We ran DFT-LDA on MoSiC2 [R3m] and found that its density of states within about 0.2 eV of the Fermi level is 0.405 states/eV per atom and its mean Fermi velocity is 3.058 10⁵ m/s.
We ran DFT (PBEsol) on trigonal MgZnO2 [#156] and found that its lattice constant a is 3.263 Å, its lattice constant c is 15.40 Å, its density is 4.269 g/cm³ and its mean distance to the nearest neighbour is 1.972 Å.